{"formula": "Ta2Ni2Ga", "sg": "Cmmm, No. 65", "xc": "DFT (r2SCAN)", "volume [Å³/atom]": 14.1}